crystal	space group	case	method	remark	energy relative to the R-3m order with 67% unlike pairs [meV/atom]
NaBe2Zn2P3	R-3m	R-3m order with 100% unlike pairs	DFT (LDA)	doubtful: it includes the strain energy of another functional's geometry	-16.77